crystal; space group; functional; maximum ρλ over the transport axes [×10⁻¹⁶ Ω m²]
Sr2PtAu3In4; P-4m2; r²SCAN; 32.9
ScHf5C6; C2/m, No. 12; r²SCAN; 18.2
Ba2Au3GaSb4; P-4m2, No. 115; r2SCAN+rVV10; 152
Mg5Ni; C2/m, No. 12; r²SCAN; 15.0